Computed values

* 1T-NbS2 (P-3m1, no. 164), N_{S} defect, 1 in 18: r2SCAN+D3(BJ) lattice constant a 3.368 Å, lattice constant c 5.880 Å, mean distance from the doped site to its 3 nearest neighbours 2.000 Å, change in volume per atom -0.062 %